Computed values

| compound | symmetry | system | theory | remark | result |
|---|---|---|---|---|---|
| SrPdSb (11$\bar{2}$0) surface | P6$_{3}$/mmc | 9.0 Å thick layer | BEEF-vdW | - | density of states within about 0.4 eV of the Fermi energy 0.767 states/eV per atom |
| Y4RuCu2Zn | R-3m | (11-20) surface, 9.7 Å film | hybrid DFT (HSE06) | doubtful: it includes the strain energy of another functional's geometry | surface energy 1.13 J/m^2 |